Computed values

| Crystal | Space group | System | Method | Remark | Result | lab value |
|---|---|---|---|---|---|---|
| Yb2FeH6 | Fm-3m | - | r2SCAN | - | cell volume per atom 8.9 Å3/atom | - |
| Co3Ru2Cu2 | C2/m | - | HSE03 | - | electronic density of states near the Fermi level (within about 0.2 eV) 0.480 states/eV per atom; DOS spin polarization near EF 3.58 %; largest local spin magnetic moment μ_spin 2.126 μ_B | - |
| KCuBi2O2Se2 | P-4m2 | - | AM05 | doubtful: it includes the strain energy of another functional's geometry | enthalpy of formation -0.57 eV per atom | - |
| rock-salt sodium fluoride | - | -0.8% equibiaxial strain in (001) | PBEsol | - | direction-averaged hole mass mh (harmonic mean) 2.311 m₀; E(ε) − E(0) 0.883 meV atom⁻¹; half-trace of the in-plane stress tensor (compression negative) -0.996 GPa | - |
| Ta5V2 | I4/mmm | - | PET-OMAD-S (machine-learned potential) | - | enthalpy of formation 0.03 eV per atom | - |
| CoPt5 | Amm2 | - | EAM (force field) | - | softest optical mode frequency at q = 0 (negative if unstable) 55.58 1/cm | - |
| Mn2SeTe | Pmmn | +3% biaxial strain in the (001) plane | SCAN+rVV10 | not the ground state | magnetization M 2.50 μB/atom | - |
| LaPt | P6_3/mmc | - | WC | - | electronic density of states near the Fermi level (within about 0.2 eV) 0.557 states/eV per atom; avg. Fermi velocity vF 5.979 10⁵ m/s; VRH shear modulus G 24.55 GPa; VRH Young's modulus 67.62 GPa; single-crystal elastic constant C11 125.3 GPa; single-crystal elastic constant C12 87.71 GPa | - |
| Pt4PdNi7 | P-1 | - | PET-OMat-S (machine-learned potential) | without LO-TO splitting | highest Γ-point phonon frequency 251 1/cm | - |
| magnesium acetylide | P4_2/mnm | biaxially strained by +1.5% in the (110) plane, cell otherwise fixed | r²SCAN50 | - | calculated smallest direct gap 6.687 eV | - |
| Ru2CuAl6 | C2/c | - | MACE-MPA-0 (machine-learned potential) | - | bulk modulus B0 103 GPa | - |
| Ti3Co2Cu | P-3m1 | - | LDA | doubtful: it includes the strain energy of another functional's geometry | enthalpy of formation -0.26 eV per atom | - |
| GeCO4 | I-4 | - | SevenNet-l3i5 (machine-learned potential) | - | single-crystal elastic constant C44 46.27 GPa; νH 0.225; longitudinal wave velocity of the polycrystalline aggregate 5.398 km s⁻¹; polycrystalline shear wave velocity 3.215 km s⁻¹; ΘD (elastic) 470.1 K | - |
| CrMoN2 | P4/mmm | pressure: 9 GPa | LDA | - | electronic density of states near the Fermi level (within about 0.2 eV) 0.737 states/eV per atom; avg. Fermi velocity vF 3.897 10⁵ m/s; DOS spin polarization near EF 11.87 %; largest local spin magnetic moment μ_spin 1.791 μ_B | - |
| SbBS | R-3m | - | LDA | - | electronic density of states near the Fermi level (within about 0.2 eV) 0.153 states/eV per atom | - |
| Zn8AlGa | C2/m | biaxially strained by -1.5% in the (001) plane, cell otherwise fixed | r²SCAN+D4 | doubtful | E(ε) − E(0) 4.334 meV atom⁻¹ | - |
| 4H-tin disulfide | - | pressure: 8 GPa | DD-RSH-CAM | - | calculated smallest direct gap 2.216 eV; median optical transition energy 6.346 eV | SnS2 (CdI2 type, P-3m1) at ambient pressure: smallest direct gap = 2.88 eV (single crystal, forbidden direct transitions, optical absorption) |
| Sr3CaSe4 | Pm-3m | - | AM05 | - | calculated band gap 2.07 eV | - |
| HgZn5S5Se | P3m1 | - | LDA | - | bulk modulus B0 78 GPa | - |
| YTi2N3 | I4/mmm | +2% biaxial strain in the (001) plane, other dimensions held | SCAN | doubtful: the average over energy may be far from the value at the Fermi level itself, and can even change the other way | electronic density of states near the Fermi level (within about 0.2 eV) 0.421 states/eV per atom | - |
| Ca2C3 | Pnnm | - | HSE06 | doubtful | effective mass of electrons 0.66 m₀ | - |
| Zr2AlB | R-3m | - | MACE-MPA-0 (machine-learned potential) | - | enthalpy of formation -0.41 eV per atom | - |
| Zr2PdNiCu2In2 | P-4m2 | - | HSE06 | - | calculated band gap 0.00 eV | - |
| Ti4InGeN2 | P-6m2 | - | optB88-vdW | doubtful: it includes the strain energy of another functional's geometry | enthalpy of formation -1.25 eV per atom | - |